An O atom (neighbours Ga at 1.89 Å (which has 4 O), Ga at 1.90 Å (4 O), Ga at 1.97 Å (4 O); 3.83 Å from the defect) at an O vacancy (charge +2; the missing O was bonded to 2 In and 1 Ga; nearest metals In at 2.5 Å, Ga at 3.0 Å, In at 3.0 Å, Zn at 3.1 Å and In at 3.3 Å) in amorphous InGaZnO4 of low density (5.53 g/cm³) (1 eV broadening, energy scale calibrated to ZnO's measured peak) was studied in r²SCAN with half a core hole (remark: such values missed their lab check; a learned potential made the glass), where its O K-edge onset energy (σ = 0.25 Mb) equals 533.21 eV, its center of mass of the O K-edge XAS spectrum between 528 and 548 eV equals 538.91 eV, its O K-edge XANES peak energy (peak 1 of 2) equals 535.6 eV and its energy of the 2nd of 2 maxima in the oxygen K-edge X-ray absorption spectrum equals 540.1 eV.

Within r²SCAN+rVV10, the band of the bend of GeH bonded to three Ge (4 modes per cell) at the reacting site before the step Ge-H* + HfCl4 → Ge-HfCl3* + HCl on Ge(100)-(2×1), with one H on each dimer atom (1.3 nm² cell) is found to have a harmonic wavenumber of the lowest mode in the band of 541 cm⁻¹ and a harmonic vibrational frequency of the band's highest mode of 562 cm⁻¹.